First-principles data

r²SCAN+rVV10 predicts that ScIn5O8 (space group R-3m) has a formation energy per atom of -2.04 eV/atom. r²SCAN predicts that Th3Ni3Sb4 (space group I-43d) has an average volume per atom of 22.2 Å3/atom.